First-principles data

[DFT-PBEsol] Ag₂Nb₃Se₆Te in Amm2: formation enthalpy = -0.67 eV atom⁻¹
[optB86b-vdW] TaGe₂ in P6₂22 (remark: doubtful: it includes the strain energy of another functional's geometry): formation enthalpy = -0.25 eV atom⁻¹
[DFT (LDA)] Ga₂GeO₅ in Pnnm (remark: doubtful: it includes the strain energy of another functional's geometry): formation enthalpy = -2.02 eV atom⁻¹
[HSE06+D3(BJ)] LaSc3I4Br4 in Cm: formation enthalpy = -1.77 eV atom⁻¹